NaLaVO4 [#107] by PBE (remark: doubtful) => La-site bond distance averaged over the first neighbor shell 2.344 Å